{"formula": "tetragonal erbium niobium silicide (ErNbSi)", "sg": "P4/nmm", "xc": "DFT (r2SCAN)", "volume [Å³ per atom]": 20}
{"formula": "hexagonal intermetallic Sm3Hg5Cd", "sg": "P63/mcm", "xc": "DFT (r2SCAN)", "volume [Å³ per atom]": 25}
{"formula": "tetragonal intermetallic TiFeNi14", "sg": "P4/mmm", "xc": "DFT (r2SCAN)", "volume [Å³ per atom]": 11}
{"formula": "monoclinic sodium lead sulfide (Na2Pb2S3)", "sg": "C2/m", "xc": "r2SCAN+rVV10", "volume [Å³ per atom]": 28}
{"formula": "tetragonal intermetallic SrIrGa3", "sg": "I4mm", "xc": "DFT (r2SCAN)", "volume [Å³ per atom]": 20}
{"formula": "rhombohedral BiScB2O6", "sg": "R-3", "xc": "r2SCAN+rVV10", "volume [Å³ per atom]": 11}
{"formula": "Y3GaO6", "sg": "Ia-3", "case": "no spin", "xc": "DFT (r2SCAN)", "volume [Å³ per atom]": 14}
{"formula": "monoclinic calcium titanium fluoride (CaTi2F10)", "sg": "P21/m", "xc": "PBE0", "volume [Å³ per atom]": 16}